With r²SCAN+rVV10, we obtain for BiPb31Se32 in No. 221 a volume per atom of 29.0 Å³ per atom.

Calculations on Ca2AsI in No. 166 with HSE06 yield a computed electronic band gap of 2.18 eV.

With r²SCAN+rVV10, we obtain for HfS3 in No. 11 a ρ of 5.58 g/cc, an energy above the convex hull of competing phases of -39 meV/atom and an E_coh per atom of 5.37 eV per atom. Experiment gives it a density of 5.7 g/cm³.

With the study of a defect (r²SCAN+rVV10, against HSE06's band edges), we obtain for interstitial Mg in In4As3P in P-43m a defect formation energy for a midgap Fermi level, minimized over the allowed atomic chemical potentials of 0.58 eV and an interstitial formation energy at mid-gap (elemental reference) of -0.30 eV.

Calculations on InYBa2Te5 in No. 36 with the study of doping limits (r²SCAN, against HSE06's band edges) yield an n-type doping limit (E_CBM − E_F) of -0.22 eV and a p-type doping limit relative to the valence band maximum of -0.09 eV.

Calculations on Pt15CdSi8 in I-4m2 with r2SCAN yield a bulk modulus K of 212 GPa.

With r2SCAN, we obtain for the (12-32) face of Ru3MnCu3CaO12 in No. 148 an E_surf of 1.50 J/m^2.

Calculations on a neutral Ti vacancy in Pb2Ti3O8 in C2/m with r²SCAN+rVV10 yield a vacancy-induced change in total magnetic moment of 0.00 μB.